Formula	Functional	Remark	Result
isolated Al adatom at the A-type step (square microfacet) of Os(0001)	transition-state theory on PBEsol with r²SCAN+rVV10's prefactor	the same calculation in r2SCAN+rVV10 missed its lab check on barriers; only a scale, as the barrier is under 3 kT	downhill hop rate across the step edge, per path, 400 °C 2.4e+11 s⁻¹
isolated Mo adatom at the B-type step (triangular microfacet) on Pd(111)	transition-state theory on r²SCAN+rVV10 with PBEsol's prefactor	this method missed its lab check on barriers; the adatom is metastable, as it's lower once it enters or rearranges the surface; functionals disagree on its spin; the slab's magnetism may be an artefact	downhill hop rate across the step edge, per path, 25 °C 1.9 s⁻¹; downhill hop rate across the step edge, per path, 100 °C 600 s⁻¹; downhill hop rate across the step edge, per path, 250 °C 440000 s⁻¹; downhill hop rate across the step edge, per path, 400 °C 1.7e+07 s⁻¹
one adsorbed Al atom at an A-type step (square microfacet) of Al(111) with an alternating Al–Ag step edge	transition-state theory on r²SCAN+rVV10	this method missed its lab check on barriers; the adatom is metastable, as it's lower once it enters or rearranges the surface; the added element's arrangement is assumed	downhill hop rate across the step edge, per path, 25 °C 4.1e+06 s⁻¹; downhill hop rate across the step edge, per path, 100 °C 5.9e+07 s⁻¹; downhill hop rate across the step edge, per path, 250 °C 1.2e+09 s⁻¹; downhill hop rate across the step edge, per path, 400 °C 6.5e+09 s⁻¹
stepped Ag(100) surface with a single Cr adatom at a close-packed step	transition-state theory on RPBE with r²SCAN+rVV10's prefactor	the same calculation in r2SCAN+rVV10 missed its lab check on barriers	downhill hop rate across the step edge, per path, 25 °C 940 s⁻¹; downhill hop rate across the step edge, per path, 100 °C 80000 s⁻¹; downhill hop rate across the step edge, per path, 250 °C 1.3e+07 s⁻¹; downhill hop rate across the step edge, per path, 400 °C 2.1e+08 s⁻¹
stepped V(110) surface with a single Ag adatom at a close-packed step	transition-state theory on r²SCAN+rVV10 with PBEsol's prefactor	this method missed its lab check on barriers; the program warned about an electronic state	downhill hop rate across the step edge, per path, 25 °C 0.00038 s⁻¹; downhill hop rate across the step edge, per path, 100 °C 0.52 s⁻¹; downhill hop rate across the step edge, per path, 250 °C 2000 s⁻¹; downhill hop rate across the step edge, per path, 400 °C 190000 s⁻¹
isolated Cu adatom at the A-type step (square microfacet) of Zr(0001)	transition-state theory on PBEsol	the same calculation in r2SCAN+rVV10 missed its lab check on barriers	downhill hop rate across the step edge, per path, 25 °C 4.8 s⁻¹; downhill hop rate across the step edge, per path, 100 °C 1100 s⁻¹; downhill hop rate across the step edge, per path, 250 °C 490000 s⁻¹; downhill hop rate across the step edge, per path, 400 °C 1.5e+07 s⁻¹
isolated Ir adatom at the A-type step (square microfacet) of Re(0001)	transition-state theory on RPBE with r²SCAN+rVV10's prefactor	the same calculation in r2SCAN+rVV10 missed its lab check on barriers	downhill hop rate across the step edge, per path, 25 °C 0.0042 s⁻¹; downhill hop rate across the step edge, per path, 100 °C 4.0 s⁻¹; downhill hop rate across the step edge, per path, 250 °C 9900 s⁻¹; downhill hop rate across the step edge, per path, 400 °C 750000 s⁻¹
stepped Au(100) surface with a single Zn adatom at a close-packed step	transition-state theory on RPBE with r²SCAN+rVV10's prefactor	the same calculation in r2SCAN+rVV10 missed its lab check on barriers	downhill hop rate across the step edge, per path, 25 °C 7600 s⁻¹; downhill hop rate across the step edge, per path, 100 °C 470000 s⁻¹; downhill hop rate across the step edge, per path, 250 °C 5.2e+07 s⁻¹; downhill hop rate across the step edge, per path, 400 °C 7.1e+08 s⁻¹
a single In adatom at an A step (with a square microfacet) of Hf(0001)	transition-state theory on RPBE with PBEsol's prefactor	the same calculation in r2SCAN+rVV10 missed its lab check on barriers; the program warned about an electronic state; the slab's magnetism may be an artefact	downhill hop rate across the step edge, per path, 25 °C 2.6 s⁻¹; downhill hop rate across the step edge, per path, 100 °C 630 s⁻¹; downhill hop rate across the step edge, per path, 250 °C 330000 s⁻¹; downhill hop rate across the step edge, per path, 400 °C 1e+07 s⁻¹
isolated Ta adatom at the A-type step (square microfacet) of Ir(111)	transition-state theory on PBEsol with r²SCAN+rVV10's prefactor	the same calculation in r2SCAN+rVV10 missed its lab check on barriers	downhill hop rate across the step edge, per path, 25 °C 3.5e-10 s⁻¹; downhill hop rate across the step edge, per path, 100 °C 8.8e-06 s⁻¹; downhill hop rate across the step edge, per path, 250 °C 0.94 s⁻¹; downhill hop rate across the step edge, per path, 400 °C 570 s⁻¹
a single Al adatom at a close-packed step of fcc Co(100)	transition-state theory on r²SCAN+rVV10 with RPBE's prefactor	this method missed its lab check on barriers	downhill hop rate across the step edge, per path, 25 °C 66 s⁻¹; downhill hop rate across the step edge, per path, 100 °C 11000 s⁻¹; downhill hop rate across the step edge, per path, 250 °C 3.4e+06 s⁻¹; downhill hop rate across the step edge, per path, 400 °C 8.3e+07 s⁻¹
stepped Ni(100) surface with a single Ru adatom at a close-packed step	transition-state theory on r²SCAN+rVV10 with RPBE's prefactor	this method missed its lab check on barriers; the adatom is metastable, as it's lower once it enters or rearranges the surface	downhill hop rate across the step edge, per path, 25 °C 9.6e-13 s⁻¹; downhill hop rate across the step edge, per path, 100 °C 8.1e-08 s⁻¹; downhill hop rate across the step edge, per path, 250 °C 0.033 s⁻¹; downhill hop rate across the step edge, per path, 400 °C 42 s⁻¹